r²SCAN+rVV10 run on Cu2ZnSiSe4 (Pmn21) finished: largest acousto-optic figure of merit for longitudinal sound = 15.03 10⁻¹⁵ s³/kg, largest Brillouin figure n⁷p²/ρv = 136 10⁻⁹ m² s/kg, change of the mean refractive index with pressure = -4.00 10⁻³ per GPa, largest stress-optic coefficient = 28.18 per TPa
r²SCAN+rVV10 run on rubidium hydrogen sulfide (RbSH) (P2_1/m) finished: largest acousto-optic figure of merit for longitudinal sound = 24.84 10⁻¹⁵ s³/kg, largest Brillouin figure n⁷p²/ρv = 251.6 10⁻⁹ m² s/kg, change of the mean refractive index with pressure = 31.18 10⁻³ per GPa
r²SCAN+rVV10 run on ordered Mg0.25Cd0.75S (P-43m) finished: largest acousto-optic figure of merit for longitudinal sound = 3.44 10⁻¹⁵ s³/kg, largest Brillouin figure n⁷p²/ρv = 49.5 10⁻⁹ m² s/kg, change of the mean refractive index with pressure = -0.52 10⁻³ per GPa, largest stress-optic coefficient = 29.8 per TPa
r2SCAN meta-GGA run on CaRh2O4 (Pnma) finished: largest acousto-optic figure of merit for longitudinal sound = 7.47 10⁻¹⁵ s³/kg, largest Brillouin figure n⁷p²/ρv = 63.7 10⁻⁹ m² s/kg, change of the mean refractive index with pressure = -1.90 10⁻³ per GPa, largest stress-optic coefficient = 12.05 per TPa